First-principles data

binary-encounter-Bethe (BEB) theory on Hartree-Fock orbitals with an ωB97M-V threshold run on gaseous ZrCl3(NMe2), name: trichloro(dimethylamido)zirconium (remark: not checked against measurements; Hartree-Fock's electronic state may differ from DFT's) finished: total electron-impact ionization cross section at 70 eV = 19.9 Å², total electron-impact ionization cross section at 100 eV = 19.4 Å², total electron-impact ionization cross section at 200 eV = 15.3 Å², total electron-impact ionization cross section at 500 eV = 8.96 Å², total electron-impact ionization cross section at 1000 eV = 5.42 Å²
binary-encounter-Bethe (BEB) theory on Hartree-Fock orbitals with an ωB97M-V threshold run on gaseous ZnH(iPr), name: hydrido(isopropyl)zinc (remark: not checked against measurements) finished: total electron-impact ionization cross section at 70 eV = 11.5 Å², total electron-impact ionization cross section at 100 eV = 11.2 Å², total electron-impact ionization cross section at 200 eV = 9.15 Å², total electron-impact ionization cross section at 500 eV = 5.63 Å², total electron-impact ionization cross section at 1000 eV = 3.53 Å²